Calculations on AlBr2Cl4Lu (space group P1) with DFT-LDA yield an effective mass of electrons of 0.76 m₀.

Calculations on Cs4CuKO2Te (space group P4/mmm) with r2SCAN meta-GGA yield an effective mass of electrons of 0.49 m₀.